Simulation summary

According to DD-r2SCAN, the chlorine-boron pair (ClC–BSi) in 4H-SiC (ground-state structure at each charge state q) (remark: not checked against measurements) has a V_rel (q = 0) of 5.4 Å3, a dE_f/dε for biaxial strain in the (001) plane, tension positive, q = 0 of -193 meV/%, a minimum ∂E_form/∂ε over orientations, uniaxial tension along [100] with lateral relaxation, charge state 0 of -112 meV/% and a rate of change of the formation energy with uniaxial-stress tensile strain along [100], q = 0, highest value over orientations of -49 meV/%.